First-principles data

TASK run on MnLi₂SiTe₄ (space group No. 121) finished: net magnetic moment μ = 0.62 μ_B/atom
DFT-PBEsol run on Gd₂Pd₆In (space group No. 164), +0.75% uniaxial strain along [0001] finished: net magnetic moment μ = 1.57 μ_B/atom
DFT-HSE06 run on NbCoSe2 (space group P-4m2), +3.6% biaxial strain in the (001) plane, other dimensions held finished: net magnetic moment μ = 0.14 μ_B/atom
DFT-HSE06 run on MnRu5Co6 (space group Cmmm) finished: net magnetic moment μ = 1.88 μ_B/atom
DFT-HSE06 run on Fe₂Pt₅Zn (space group No. 139), spins alternating (110) planes finished: net magnetic moment μ = 0.00 μ_B/atom
DFT (LDA) run on Mg₂CoCu₃O₆ (space group No. 6), spins parallel finished: net magnetic moment μ = 0.03 μ_B/atom
HSE03 run on FeSbO₄ (space group No. 109), -1.2% biaxial strain in the (001) plane finished: net magnetic moment μ = 0.00 μ_B/atom
DFT-r2SCAN run on Co₂Cu₄AgMg (space group No. 25) finished: net magnetic moment μ = 0.41 μ_B/atom
OFR2 run on CaCoSb₂ (space group No. 129), at 8 GPa finished: net magnetic moment μ = 0.14 μ_B/atom
DFT-r2SCAN run on IrCo₅ (space group No. 189), +2.4% shear strain between [1-100] and [0001] finished: net magnetic moment μ = 1.62 μ_B/atom
DFT-PBEsol run on Fe₂Mn₃Pt (space group No. 164) finished: net magnetic moment μ = 1.82 μ_B/atom
AM05 run on NiAg₂Mn₂O₆ (space group No. 146), at 4 GPa finished: net magnetic moment μ = 0.18 μ_B/atom
rev-vdW-DF2+SOC run on VMo₂PtTe₈ (space group No. 10) finished: net magnetic moment μ = 0.13 μ_B/atom
DFT-r2SCAN run on Li₄NiBiO₆ (space group No. 15) finished: net magnetic moment μ = 0.08 μ_B/atom
DFT-PBEsol run on Hf2ZrVN4 (space group Pmmm) (remark: doubtful: the run may have ended in a false, metastable or unconverged electronic or spin state) finished: net magnetic moment μ = 0.00 μ_B/atom
DFT-PBEsol run on Fe₄IrNiSi₂ (space group No. 115) finished: net magnetic moment μ = 1.11 μ_B/atom
DFT (LDA) run on Fe₂S₃ (space group No. 11) finished: net magnetic moment μ = 0.00 μ_B/atom
MS-B86bl run on Ta₃NbCo₈Ga₄ (space group No. 221), spins alternating (001) planes finished: net magnetic moment μ = 0.00 μ_B/atom
DFT-r2SCAN run on WFe₃ (space group No. 123) finished: net magnetic moment μ = 1.68 μ_B/atom
DFT-PBEsol run on GdAgOS (space group P4/nmm) finished: net magnetic moment μ = 1.75 μ_B/atom
HISS run on CoZn (space group No. 59), on the lattice of PdZn finished: net magnetic moment μ = 0.90 μ_B/atom
r2SCAN+rVV10 run on Nb₂CoAl₄ (space group No. 8), spins alternating (110) planes finished: net magnetic moment μ = 0.00 μ_B/atom
DFT-r2SCAN run on Fe₆Ga₂N (space group No. 123), +2.4% biaxial strain in the (001) plane finished: net magnetic moment μ = 1.66 μ_B/atom
N12 run on PtRhNi (space group P3m1) finished: net magnetic moment μ = 0.50 μ_B/atom